Simulation summary

ordered In0.25Ga0.75P0.25Sb0.75 (Pmm2); HSE06; calculated band gap: 0.52 eV
C-type Lu2Si2O7, at 4 GPa; r²SCAN; lowest optical phonon at the zone centre (negative if imaginary): 89.94 cm⁻¹; mean electronic relative permittivity: 3.116; long-wavelength refractive index (mean over directions): 1.765 [measured: Lu2Si2O7 (C2/m): refractive index 1.74 (Ce-doped)]
Ra2ScBiO6 (Fm-3m); r²SCAN; formation energy: -2.60 eV per atom
ordered InP0.2As0.8 (Imm2); GFN1-xTB (tight binding); volume: 27.8 Å³ per atom